Calculated properties

Task: estimate the HSE06 result for the (100) SrCa<sub>2</sub>Ga<sub>2</sub> surface (space group I4/mmm, no. 139) (14.5 Å film) (remark: doubtful: it includes the strain energy of another functional's geometry).
Answer: E<sub>surf</sub> 0.53 J/m^2

Q: What does MACE-MPA-0 (machine-learned potential) give for the (001) surface of HfGeO4 (space group P21212) (11.0 Å film) (remark: doubtful: the cell's symmetry or starting geometry may have kept it from a lower structure)?
A: The E<sub>surf</sub> is 2.59 J/m^2.

Q: What does r²SCAN give for the (110) surface of Rh3PtAl4 (space group P4/mmm) (4.1 Å film)?
A: The E<sub>surf</sub> is 1.96 J/m^2.

Q: What does PET-OMat-S (machine-learned potential) give for the (110) pyrite-type MgTe<sub>2</sub> surface (space group Pa-3, no. 205) (7.4 Å film)?
A: The E<sub>surf</sub> is 0.40 J/m^2.

Q: What does GGA-PBEsol give for the (100) surface of Zr2PtSi2 (space group Immm) (5.7 Å film)?
A: The E<sub>surf</sub> is 2.38 J/m^2.

Q: What does MACE-MPA-0 (machine-learned potential) give for the (110) PtAg<sub>5</sub> surface (space group P4/mmm, no. 123) (6.0 Å film)?
A: The E<sub>surf</sub> is 0.95 J/m^2.

Task: estimate the HSE06 result for the (111) surface of L12 ZrAl3 (space group Pm-3m) (4.7 Å film) (remark: doubtful: it includes the strain energy of another functional's geometry).
Answer: E<sub>surf</sub> 1.38 J/m^2

Q: What does r²SCAN give for the (110) surface of Fr2KYBr6 (space group Fm-3m) (8.2 Å film)?
A: The E<sub>surf</sub> is 0.14 J/m^2.

Task: estimate the EAM (force field) result for the (001) surface of Pd4Au2Cu5 (space group C2/m) (11.6 Å film).
Answer: E<sub>surf</sub> 1.72 J/m^2

Task: estimate the SevenNet-l3i5 (machine-learned potential) result for the (010) CoNiGe<sub>2</sub> surface (space group Pmn2<sub>1</sub>, no. 31) (15.9 Å film).
Answer: E<sub>surf</sub> 1.54 J/m^2

Task: estimate the HSE06 result for the (001) surface of CuGaOS (space group P21/c) (8.8 Å film).
Answer: E<sub>surf</sub> 0.62 J/m^2

Q: What does r²SCAN give for the (10-10) CsCaI<sub>3</sub> surface (space group R-3c, no. 167) (5.0 Å film)?
A: The E<sub>surf</sub> is 0.17 J/m^2.

Task: estimate the HSEsol result for the (010) Rb<sub>2</sub>ZrCl<sub>4</sub>Br<sub>2</sub> surface (space group C2/m, no. 12) (14.5 Å film) (remark: doubtful: it includes the strain energy of another functional's geometry).
Answer: E<sub>surf</sub> 0.07 J/m^2

Task: estimate the HSE06 result for the (311) surface of L12 TiIr3 (space group Pm-3m) (6.9 Å film) (remark: doubtful: it includes the strain energy of another functional's geometry).
Answer: E<sub>surf</sub> 3.42 J/m^2

Task: estimate the MACE-MPA-0+D3(BJ) (machine-learned potential) result for the (10-11) HoOF surface (space group R-3m, no. 166) (6.4 Å film).
Answer: E<sub>surf</sub> 0.98 J/m^2

Task: estimate the r²SCAN result for the (010) In<sub>4</sub>AlP<sub>2</sub>Sb<sub>3</sub> surface (space group Imm2, no. 44) (4.4 Å film).
Answer: E<sub>surf</sub> 0.45 J/m^2

Q: What does r²SCAN give for the (110) surface of Cs2SiH6 (space group Fm-3m) (11.8 Å film)?
A: The E<sub>surf</sub> is 0.20 J/m^2.

Q: What does MACE-MPA-0 (machine-learned potential) give for the (10-10) Mg<sub>3</sub>PtGa<sub>3</sub>Ge<sub>2</sub> surface (space group P-62m, no. 189) (5.8 Å film)?
A: The E<sub>surf</sub> is 0.70 J/m^2.

Q: What does HSE06 give for the (100) surface of Y2VAsO8 (space group I-4m2) (10.6 Å film)?
A: The E<sub>surf</sub> is 0.57 J/m^2.

Q: What does GGA-PBEsol give for the (110) Y<sub>2</sub>PdGa surface (space group P4/mmm, no. 123) (9.9 Å film)?
A: The E<sub>surf</sub> is 1.19 J/m^2.

Task: estimate the PET-OMat-S (machine-learned potential) result for the (110) Cs<sub>2</sub>Ni<sub>3</sub>Te<sub>4</sub> surface (space group Fmmm, no. 69) (11.4 Å film).
Answer: E<sub>surf</sub> 0.47 J/m^2

Task: estimate the GGA-PBEsol result for the (001) Au<sub>2</sub>Al surface (space group I4<sub>1</sub>/amd, no. 141) (5.7 Å film) (remark: doubtful).
Answer: E<sub>surf</sub> 0.76 J/m^2

Task: estimate the PET-OMat-S (machine-learned potential) result for the (010) Sr<sub>2</sub>Au<sub>2</sub>Sb surface (space group Immm, no. 71) (9.9 Å film).
Answer: E<sub>surf</sub> 0.35 J/m^2

Task: estimate the HSE06 result for the (100) Rh<sub>5</sub>Ge<sub>3</sub> surface (space group Pbam, no. 55) (10.8 Å film) (remark: doubtful: it includes the strain energy of another functional's geometry).
Answer: E<sub>surf</sub> 1.67 J/m^2

Task: estimate the r²SCAN result for the (100) surface of Na2TlPS4 (space group I-42m) (10.6 Å film).
Answer: E<sub>surf</sub> 0.31 J/m^2

Task: estimate the GGA-PBEsol result for the (100) Cr<sub>5</sub>Al surface (space group Cmmm, no. 65) (8.2 Å film) (remark: doubtful).
Answer: E<sub>surf</sub> 2.97 J/m^2

Task: estimate the SevenNet-0 (machine-learned potential) result for the (110) surface of TiPdNiGa (space group F-43m) (8.5 Å film).
Answer: E<sub>surf</sub> 1.00 J/m^2

Task: estimate the WC result for the (110) Y<sub>2</sub>PtAg surface (space group P4/mmm, no. 123) (9.9 Å film) (remark: doubtful: it includes the strain energy of another functional's geometry).
Answer: E<sub>surf</sub> 1.23 J/m^2

Task: estimate the HSE06 result for the (11-20) surface of Ta2WN3 (space group P-6m2) (7.3 Å film) (remark: doubtful: it includes the strain energy of another functional's geometry).
Answer: E<sub>surf</sub> 2.74 J/m^2

Q: What does r²SCAN give for the (010) La<sub>4</sub>AuBr<sub>5</sub> surface (space group C2/m, no. 12) (8.1 Å film)?
A: The E<sub>surf</sub> is 0.57 J/m^2.

Q: What does BEEF-vdW give for the (100) Ni<sub>6</sub>SbTe<sub>2</sub> surface (space group I4mm, no. 107) (5.6 Å film) (remark: doubtful: it includes the strain energy of another functional's geometry)?
A: The E<sub>surf</sub> is 1.03 J/m^2.

Q: What does LDA give for the (100) Na<sub>2</sub>ZnSiSe<sub>4</sub> surface (space group I-4, no. 82) (10.0 Å film) (remark: doubtful: it includes the strain energy of another functional's geometry)?
A: The E<sub>surf</sub> is 0.41 J/m^2.